When intermetallic MgZn8 (No. 139) is calculated with HSE06 (remark: without LO-TO splitting), the top zone-centre optical mode is 237 1/cm.